Computed values

H_i near SiO<sub>2</sub>/4H-SiC on the polar (0001) and (0001̄) faces (model 3), 1.4 Å from interface 1 on the amorphous SiO<sub>2</sub> side, Si face (0001) of 4H-SiC, q = +1: 1 C bonds, q = -1: 1 C bonds | TASK (remark: one site in one model; shallow levels aren't counted; its rebonding leaves an atom further out short of a bond) | stable charge with the Fermi level at the VBM of 4H-SiC 1 e | stable charge with the Fermi level at the CBM of 4H-SiC -1 e